Calculated properties

## monoclinic PbVO3 (P21/m, #11), FM
TM results
computed E_gap: 0.82 eV

## tetragonal Hf2VRu (P4/mmm, #123)
MACE-MPA-0 (machine-learned potential) results
remark: not the ground state
lowest optical phonon frequency at Γ (imaginary shown as negative): 73.78 cm^-1

## cubic SrNbO3
TM results
average DOS within approximately ±0.2 eV of the Fermi level: 0.247 states/eV per atom

## MgPb3Hg2Te6 (C2)
PET-OMat-S (machine-learned potential) results
formation energy from the elements: -0.29 eV atom⁻¹